DFT results

Compound & Space group & Functional & Volume [Å³ per atom] \\
\hline
ordered Cs₂Te₁.₅S₁.₅ & P2₁ & r²SCAN+rVV10 & 38.2 \\
CuCd & Pm3̄m & r²SCAN+rVV10 & 15.4 \\